reaction IrCp(CO)2* → IrCp(CO)* + CO* on Ir(211)
functional: rev-vdW-DF2
remark: it probably has a faster way to split
Ir-C bond length in the transition state (breaking bond): 2.40 Å
imaginary frequency of the transition state (magnitude, rigid slab): 193 1/cm
net charge on the adsorbate at the saddle point (Bader partitioning): -0.31 e
zero-point energy correction to the forward activation energy: -0.03 eV